SOGGA gives Ni2Cu2InBi (P-6m2) an electronic density of states near the Fermi level (within about 0.2 eV) of 0.292 states/eV per atom.
PBEsol gives Zr5Al2C3 (R-3m) (remark: doubtful) an electronic density of states near the Fermi level (within about 0.2 eV) of 0.292 states/eV per atom.
TPSS predicts that Ti2SiMoC4 (P3m1) has an electronic density of states near the Fermi level (within about 0.2 eV) of 0.281 states/eV per atom.
HSE06 gives CaLaIrZn (Amm2) (-2.25% [001] uniaxial strain) an electronic density of states near the Fermi level (within about 0.2 eV) of 0.498 states/eV per atom, an average vF of 4.341 10⁵ m/s, an energy relative to the unstrained structure of 2.194 meV per atom and an axial stress under uniaxial loading (tensile positive) of -1.295 GPa.
SCAN gives MgZr3P (Pm-3m) an electronic density of states near the Fermi level (within about 0.2 eV) of 0.634 states/eV per atom.
BEEF-vdW predicts that Ti5MoRu4 (P4/mmm) (+4.5% shear, axes [001] and [110]) has an electronic density of states near the Fermi level (within about 0.2 eV) of 0.574 states/eV per atom.
PBEsol predicts that TaCr2B4 (Immm) (using the VCr2B4 cell parameters) has an electronic density of states near the Fermi level (within about 0.2 eV) of 0.556 states/eV per atom.
BEEF-vdW gives Ta3Cr2 (I4/mmm) an electronic density of states near the Fermi level (within about 0.2 eV) of 1.224 states/eV per atom.
revTPSS predicts that Ni3Te4 (C2/m) has an electronic density of states near the Fermi level (within about 0.2 eV) of 0.582 states/eV per atom.
rev-vdW-DF2 gives Ti2V2C3 (R3m) (-2% equibiaxial strain in (0001)) an electronic density of states near the Fermi level (within about 0.2 eV) of 0.473 states/eV per atom.
HSE06 predicts that Nb5Ta (P-62m) (using the Hf5Ta cell parameters) has an electronic density of states near the Fermi level (within about 0.2 eV) of 1.346 states/eV per atom.
r2SCAN predicts that Pu (Fddd) has an electronic density of states near the Fermi level (within about 0.2 eV) of 1.971 states/eV per atom and an average vF of 2.576 10⁵ m/s.
rVV10 predicts that PtV2S6 (C2/m) (P = 6 GPa) has an electronic density of states near the Fermi level (within about 0.2 eV) of 0.199 states/eV per atom.
BLYP gives TiTaPt2AlCu3 (Pmm2) (-3% equibiaxial strain in (001)) an electronic density of states near the Fermi level (within about 0.2 eV) of 0.656 states/eV per atom.
HSE06 predicts that Sc4AgNi2Mg (R-3m) has an electronic density of states near the Fermi level (within about 0.2 eV) of 0.667 states/eV per atom.
AM05 predicts that TiAl3-type Pd3In (I4/mmm) (-1.5% [100] uniaxial strain) has an electronic density of states near the Fermi level (within about 0.2 eV) of 0.444 states/eV per atom and an average vF of 5.979 10⁵ m/s.